When Y6Sb2Te3Se (C2/m, monoclinic) is calculated with r2SCAN+rVV10, the elastic constant (C11) is 153 GPa, the elastic constant (C12) is 21.8 GPa, the elastic constant (C13) is 26.9 GPa, the elastic constant (C22) is 117 GPa, the elastic constant (C23) is 66.2 GPa and the elastic constant (C33) is 111 GPa.